theta-Al2O3 in #12, H interstitial defect paired with a H interstitial defect, charge +1, spin 1/2, about C1 symmetry, nucleus: H with 1 O at 0.97 Å, part of the defect, 2.94 Å from the atom with the most spin by DD-PBE0 on HSE06 geometries (remark: this charge is never the stable one) => isotropic ¹H HFCC a_iso 0.10 MHz, ¹H anisotropic hyperfine constant b (A∥ = a + 2b) 2.21 MHz, N↑ − N↓ in the atom's Voronoi cell -0.001 electrons